Formula; Space group; System; Theory; a-axis lattice constant [Å]; b-axis length [Å]; Unit-cell edge length c [Å]; Density [g/cc]; Mean nearest-neighbor separation [Å]; Smallest first-neighbour distance of tantalum [Å]
V2TaSn; Cmcm; -1.5% biaxial strain in the (001) plane; r²SCAN; 6.013; 9.224; 4.589; 10.48; 2.641; 2.614